the reaction cyclo[C(C(CH2)(CH3))CHCHC(CH2)CHCH]* + O* → cyclo[C(C(CH)(CH3))CHCHC(CH2)CHCH]* + OH* on Ru(0001) by harmonic transition-state theory on optB88-vdW//rev-vdW-DF2 (remark: the same calculation in rev-vdW-DF2 missed its lab check on barriers) => log10 of the forward rate constant in s⁻¹ (200 °C, per site at unit coverages) -2.5, log10 of the forward rate constant in s⁻¹ (300 °C, per site at unit coverages) 0.3, log10 of the forward rate constant in s⁻¹ (400 °C, per site at unit coverages) 2.2, log10 of the backward rate constant in s⁻¹ (300 °C, per site at unit coverages) 4.2
SiHN(CH3)2* dissociation to SiN(CH3)2* + H* at the (321) surface of molybdenum by harmonic transition-state theory on r2SCAN+rVV10//rev-vdW-DF2 (remark: the same calculation in rev-vdW-DF2 missed its lab check on barriers) => log10 of the forward rate constant in s⁻¹ (200 °C) 12.8, log10 of the forward rate constant in s⁻¹ (300 °C) 12.9, log10 of the forward rate constant in s⁻¹ (400 °C) 13.0, log10 of the backward rate constant in s⁻¹ (300 °C, per site at unit coverages) 7.1